{"formula": "UCaSi", "sg": "No. 129", "case": "(001) surface plane", "xc": "r²SCAN", "surface energy [J/m²]": 0.50}
{"formula": "KCu2Se2", "sg": "I4/mmm", "case": "(101) surface", "xc": "PBE", "surface energy [J/m²]": 0.29}
{"formula": "Mo5N6", "sg": "P63/mcm", "case": "(11-21) surface", "xc": "r²SCAN", "surface energy [J/m²]": 2.11}
{"formula": "BaSrIrAg", "sg": "Pmmn", "case": "(001) surface", "xc": "PBE", "surface energy [J/m²]": 0.15}
{"formula": "Zr₂LiCsS₄", "sg": "No. 166", "case": "(0001) surface plane, same orientation, cut at a different position", "xc": "PBE", "surface energy [J/m²]": 0.69}
{"formula": "InTeBr", "sg": "No. 14", "case": "(201̄) surface plane", "xc": "r2SCAN+rVV10", "surface energy [J/m²]": 0.19}
{"formula": "LaIr", "sg": "P4/mmm", "case": "(111) surface", "xc": "r2SCAN+rVV10", "surface energy [J/m²]": 1.04}
{"formula": "BiZrY", "sg": "No. 129", "case": "(001) surface plane", "xc": "PBE", "surface energy [J/m²]": 0.72}
{"formula": "Ce4H(NH2)3N4", "sg": "Cm", "case": "(100) surface", "xc": "r2SCAN+rVV10", "surface energy [J/m²]": 0.31}
{"formula": "LiPdIn2", "sg": "Fm-3m", "case": "(311) surface", "xc": "r2SCAN+rVV10", "surface energy [J/m²]": 1.11}
{"formula": "BiMo₂Ta₇", "sg": "No. 129", "case": "(001) surface plane", "xc": "r2SCAN+rVV10", "surface energy [J/m²]": 0.28}
{"formula": "SnTi₃H", "sg": "No. 221", "case": "(111) surface plane", "xc": "r2SCAN+rVV10", "surface energy [J/m²]": 1.62}